Formula & Space group & Theory & Density of states within about 0.4 eV of the Fermi level [states/eV per atom] \\
\hline
monoclinic Ta$_{2}$PdS$_{6}$ & C2/m, #12 & r2SCAN+D3(BJ) & 0.097 \\